Simulation summary

HISS+SOC run on HfNi2Si2 (I4/mmm) finished: cell volume per atom = 13.2 Å^3/atom
DFT-HSE06 run on γ′-NbCo3 finished: cell volume per atom = 11.5 Å^3/atom
DFT-PBEsol run on RbVOBr4 (C2, #5) finished: cell volume per atom = 28.4 Å^3/atom
DFT-r2SCAN run on Ag2B2STe2Se (C2, #5) finished: cell volume per atom = 20.7 Å^3/atom
DFT-PBEsol run on Sr2RuGa (R3m, #160), ε_biax = +1.5% in the (0001) plane finished: cell volume per atom = 32.4 Å^3/atom
DFT-HSE06 run on HfFeGa5 (P4/mmm, #123) finished: cell volume per atom = 15.8 Å^3/atom
DFT-r2SCAN run on HgZn3Te4 (Amm2, #38) finished: cell volume per atom = 30.2 Å^3/atom
DFT-r2SCAN run on Zr2TaAuN (P4/mmm) finished: cell volume per atom = 16.8 Å^3/atom